| Formula | Symmetry | Functional | Remark | Highest optical phonon frequency at Γ [cm⁻¹] |
|---|---|---|---|---|
| lithium uranium oxide (LiU3O8) | Amm2 | r²SCAN+U | without LO-TO splitting | 717 |